When a $\mathrm{Bi_{Mg}}$ center in monoclinic Mg$_2$Pb$_3$S$_5$ in C2/m (1/6 substitution) is calculated with HSE06, the calculated widest gap near the Fermi level is 0.374 eV and the calculated gap between filled and empty levels is 0.000 eV.
When Ag4TeSeS4 in Cm is calculated with r²SCAN (remark: doubtful: the cell and its end members may not have kept one structure), the energy of mixing from Ag4TeSe5 and Ag4TeS5 in the I4/m structure is 2.520 meV/atom.
We ran LDA on the orthorhombic MnBiS$_2$Cl (010) surface in Pnma (7.7 Å thin film) (remark: not the ground state; doubtful: it includes the strain energy of another functional's geometry) and found that its surface energy is 0.62 J/m².
We ran HSE06 on monoclinic BaTa$_2$Se$_2$S$_4$ in Cm and found that its mean electron mass is 0.90 electron masses.
We ran HSE12s on a $\mathrm{v_{Mn}}^{×}$ center in trigonal dimanganese nitride in P-31m (supercell of 27 atoms) and found that its net spin moment of the cell is 58.33 μB and its largest spin moment on one atom is 3.505 μB.
When the rhombohedral thallium arsenic selenide (11-20) surface in R3m (4.9 Å thin film) is calculated with HSE06@PBE, the calculated band gap is 2.40 eV. When bulk Tl3AsSe3 (R3m) is measured, the band gap is 1.3 eV.
When the trigonal La$_3$In$_2$Ge (10-10) surface in P-3m1 (4.7 Å thin film) is calculated with PBEsol, the work function is 3.36 eV.
We ran PBEsol on a nanosheet of mercury diiodide and found that its calculated widest gap near the Fermi level is 1.985 eV and its calculated gap between filled and empty levels is 1.985 eV.